Calculated properties

When the Si vacancy on the Si-terminated (011) surface of MnP-type RhSi (most stable bulk-truncated termination) is calculated with PBEsol + transition-state theory with r²SCAN vibrations (remark: the same calculation in r2SCAN missed its lab check on pure metals' adatoms), the log₁₀(D_⊥ / cm² s⁻¹) of the defect at 300 °C, perpendicular to [100] is -17.1, the log10 [δ_sD_s (cm³/s)] across [100], 100 °C, stoichiometric compound is -50.0, the log10 [δ_sD_s (cm³/s)] across [100], 300 °C, stoichiometric compound is -35.7 and the log10 [δ_sD_s (cm³/s)] across [100], 400 °C, stoichiometric compound is -31.7. We ran r²SCAN + transition-state theory with r²SCAN vibrations on an Al-site vacancy (V_Al) in CuAl (C2/m) (β = 125°) (remark: this method missed its lab check on diffusion in compounds; its lowest form is Cu vacancy plus Cu on Al's site) and found that its log10(D_defect,a / cm² s⁻¹) at 300 °C is -11.1.